Calculations on LiCd3 (space group P63/mmc) with phonons alone in r2SCAN, at 300 K yield a r2SCAN electron mean free path at room temperature, including any spin-orbit correction of 16.8 nm and a ρph(300 K) from r2SCAN with any SOC correction of 7.56 μΩ-cm.